Crystal; Space group; Theory; ΔHf [eV per atom]
BiCa2NZn; P4/mmm; DFT (r2SCAN); -0.79